| crystal | space group | case | expt. | method | remark | result |
|---|---|---|---|---|---|---|
| TaHf$_{2}$S$_{2}$Se$_{4}$ | No. 8 | - | - | PBEsol+SOC | - | D(E) averaged from about 0.2 eV below to about 0.2 eV above E$_{F}$ 0.404 states/eV per atom |
| HfMnCoPt | Pmmm | on the lattice of VMnCoPt | - | LDA | - | orbital moment m$_{orb}$ of the most strongly magnetic element -0.012 μB |
| Ni$_{3}$InSn$_{3}$ | No. 8 | - | - | MACE-MPA-0 (machine-learned potential) | - | B$_{0}$ 91 GPa |
| β-PbO$_{2}$ | No. 136 | -0.5% biaxial strain in the (110) plane | unstrained PbO2 (rutile, P42/mnm): a = 4.946, c = 3.379 Å; unstrained PbO2 (β, P42/mnm): density 9.375 g/cm³ (single crystal) | r2SCAN | - | length of lattice vector a 4.986 Å; c-axis lattice parameter 3.395 Å; density 9.410 g/cc; average nearest-neighbor distance 2.165 Å; distance from oxygen to the closest atom in its first coordination shell 2.158 Å; largest O–ligand distance in the first coordination shell 2.179 Å |
| Cs$_{3}$In$_{3}$P$_{2}$ | No. 166 | on the lattice of Cs3Ag3P2 | - | PBEsol | - | D(E) averaged from about 0.2 eV below to about 0.2 eV above E$_{F}$ 0.831 states/eV per atom |
| 2H-barium nickelate | P6_3/mmc | - | - | HSE06 | doubtful | effective mass of electrons 1.35 m₀ |
| CdAg4As2 | R-3m | - | - | vdW-DF-cx | doubtful: it includes the strain energy of another functional's geometry | formation energy 0.1 eV per atom |
| LiCa2AlSe4 | I-4 | - | - | PET-MAD-S 1.6 (machine-learned potential) | - | formation energy -1.6 eV per atom |
| Y$_{4}$IrTe$_{3}$ | No. 65 | - | - | SevenNet-l3i5 (machine-learned potential) | - | atomic volume 29 A^3/atom |
| LaPtPdIn$_{2}$ | No. 129 | +0.75% shear strain between [110] and [001] | - | r2SCAN | doubtful: it relaxed to a cell whose proportions differ from the given one's by over 8% | D(E) averaged from about 0.2 eV below to about 0.2 eV above E$_{F}$ 0.679 states/eV per atom; strain energy -0.517 meV per atom; τ -0.149 GPa |
| Ag$_{4}$Pt$_{4}$Bi | No. 139 | - | - | HSE12s | - | D(E) averaged from about 0.2 eV below to about 0.2 eV above E$_{F}$ 0.335 states/eV per atom |
| MgTaRuPt | F-43m | - | - | vdW-DF3-opt2 | - | atomic volume 16 A^3/atom |